First-principles data

Q: What does rev-vdW-DF2 give for the reaction CH3OH* → CH2OH* + H* on Ru(0001) precovered with 5.9 Cl per nm² (1.02 nm² cell) (remark: this method missed its lab check on clean surfaces' barriers; any barrier to entering the layer is left out)?
A: The E$_a$,app (from the gas-phase reactant) is -0.01 eV.

Task: estimate the optB88-vdW//rev-vdW-DF2 result for the reaction MoCp(CO)2(NO)* → MoCp(CO)(NO)* + CO* on Mo(110) precovered with 4.6 NH per nm² (surface cell area 1.75 nm²) (remark: the same calculation in rev-vdW-DF2 missed its lab check on clean surfaces' barriers).
Answer: E$_a$,app (from the gas-phase reactant) -4.75 eV and TS energy shift, covered minus clean surface, gas-referenced 0.67 eV